First-principles data

At the the study of a defect (r2SCAN+rVV10, against HSE06's band edges) level, a substitutional Sb impurity at the Te site in K2ZnTe2 (Ibam) shows a formation energy of the defect with the Fermi level at mid-gap, under growth conditions that favour it of 0.74 eV.